Sc2LaO2N [P-3m1]
functional: r2SCAN
states at the Fermi level per eV per atom of its element (La 5d): 0.29
states at the Fermi level per eV per atom of its element (La 4f): 0.084
states at the Fermi level per eV per atom of its element (Sc 3d): 0.29
states at the Fermi level per eV per atom of its element (O 2p): 0.034
states at the Fermi level per eV per atom of its element (N 2p): 0.019

InZrNi2 [Pmma]
functional: r2SCAN
states at the Fermi level per eV per atom of its element (Ni 3d): 0.42
states at the Fermi level per eV per atom of its element (Zr 4d): 0.63
states at the Fermi level per eV per atom of its element (In 5s): 0.031
states at the Fermi level per eV per atom of its element (In 5p): 0.22